We ran DFT (PBE) on the YInN₂(110) surface (space group P4/mmm, tetragonal) (9.6 Å film) and found that its average nearest-neighbor distance ⟨d_NN⟩ is 2.341 Å, its geometric slab thickness excluding atomic radii is 7.227 Å and its smallest interatomic separation is 2.310 Å.
In the lab, bulk In2O3 (corundum type, R-3c) shows a band gap of 3.0 eV (approximate). When the rh-indium oxide(0001) surface (7.3 Å film) is calculated with DFT (r2SCAN), the calculated bandgap is 2.16 eV.
We ran DFT (PBEsol) on neutral H at an interstitial site (Hᵢ) in HfTiSi₂ (space group Pmc2₁, orthorhombic) (32-atom cell) and found that its largest displacement of a host atom is 0.059 Å.
When the Cu₃Sn(0001) surface (space group P6₃/mmc, hexagonal) (4.3 Å film) is calculated with WC, the DOS within ~0.2 eV of E_F is 0.519 states/eV per atom.
When RuNi₂Al₃ (space group Cmmm, orthorhombic) is calculated with DFT (PBEsol), the lowest optical phonon frequency at Γ (imaginary shown as negative) is 148.1 cm^-1.
When the zirconium titanate(001) surface (space group C2/m, monoclinic) (13.0 Å film) is calculated with DFT (PBEsol), the surface energy is 0.57 J m-2.
When the (110) surface of VNiSi (space group F-43m) (5.8 Å film) is calculated with DFT (PBE), the surface energy is 1.96 J m-2.
When the InAlPAs(112̄0) surface (space group R3m, rhombohedral) (6.1 Å film) is calculated with DFT (PBE), the valence band maximum below the vacuum level is 5.16 eV.